Calculated properties

When MnNbO4 in C2/m (at 300 K) is calculated with r²SCAN+U, the median group velocity of heat-carrying phonons along the direction of lowest thermal conductivity is 2.0 km/s and the κ-weighted median phonon lifetime for transport along the least conductive direction is 10 ps.
We ran r²SCAN+rVV10 on GeAsP in C2 (at 300 K) and found that its median v_g of heat-carrying phonons along the κ_max direction is 2.6 km/s and its median phonon lifetime (heat-carrying modes, κ_max direction) is 83 ps.
When olivine-type Mg2SiS4 (at 300 K) is calculated with r²SCAN, the median group velocity of heat-carrying phonons along the direction of lowest thermal conductivity is 2.4 km/s and the κ-weighted median phonon lifetime for transport along the least conductive direction is 10 ps.
When Ga5P3Se2S in Pmm2 (at 300 K) is calculated with r²SCAN, the median v_g of heat-carrying phonons along the κ_max direction is 1.9 km/s and the median phonon lifetime (heat-carrying modes, κ_max direction) is 61 ps.
We ran r²SCAN+rVV10 on AgPb4O4Cl in P4/n (at 300 K) and found that its median v_g of heat-carrying phonons along the κ_max direction is 1.0 km/s and its median phonon lifetime (heat-carrying modes, κ_max direction) is 19 ps.
We ran r²SCAN+rVV10 on 1T-PtS2 in P-3m1 (at 600 K) and found that its median group velocity of heat-carrying phonons along the direction of lowest thermal conductivity is 0.77 km/s and its κ-weighted median phonon lifetime for transport along the least conductive direction is 27 ps.
We ran r²SCAN on SrHfTeO6 in P-31c (at 300 K) and found that its median group velocity of heat-carrying phonons along the direction of lowest thermal conductivity is 1.5 km/s and its κ-weighted median phonon lifetime for transport along the least conductive direction is 16 ps.
We ran r²SCAN+U on BaFe2(PO4)2 in P1 (at 300 K) and found that its median v_g of heat-carrying phonons along the κ_max direction is 2.1 km/s and its median phonon lifetime (heat-carrying modes, κ_max direction) is 4.4 ps.
We ran r²SCAN on SrCuCr2O8 in P-1 (at 300 K) and found that its median v_g of heat-carrying phonons along the κ_max direction is 1.8 km/s and its median phonon lifetime (heat-carrying modes, κ_max direction) is 1.1 ps.
We ran r²SCAN+rVV10 on Al2Te2Se in Imm2 (at 300 K) and found that its median group velocity of heat-carrying phonons along the direction of lowest thermal conductivity is 1.2 km/s and its κ-weighted median phonon lifetime for transport along the least conductive direction is 34 ps.
When BaP3 in C2/m (at 600 K) is calculated with r²SCAN, the median v_g of heat-carrying phonons along the κ_max direction is 2.0 km/s and the median phonon lifetime (heat-carrying modes, κ_max direction) is 5.2 ps.
We ran r²SCAN on ilmenite NaBiO3 (at 600 K) and found that its median v_g of heat-carrying phonons along the κ_max direction is 1.9 km/s and its median phonon lifetime (heat-carrying modes, κ_max direction) is 5.2 ps.